Calculated properties

Zr4N2O5 [I4cm], +1% biaxial strain in the (110) plane by r2SCAN => strain energy 3.002 meV per atom, direction-averaged in-plane stress σ<sub>ip</sub> (positive for tension) 3.903 GPa
MgAg<sub>5</sub> [P-62m, hexagonal] by LDA => density of states N(E) averaged over approximately E<sub>F</sub> ± 0.2 eV 0.283 states/eV per atom
YMnC<sub>2</sub> [Cmcm, orthorhombic], spin spiral with a rotation angle of 90° by PBEsol => lattice parameter along the a axis 4.255 Å, unit-cell edge length b 9.191 Å, lattice parameter c 4.749 Å, density 6.003 g cm⁻³, avg. NN distance r<sub>NN</sub> 1.841 Å
KAg<sub>2</sub>TlSe<sub>2</sub> [P-3m1, trigonal] by LDA => atomic volume 24 A^3/atom